Computed values

r2SCAN with the coupling to phonons gives SmCd₃ (#221) a Sommerfeld constant γ from r2SCAN of 16.18 mJ/(mol K²).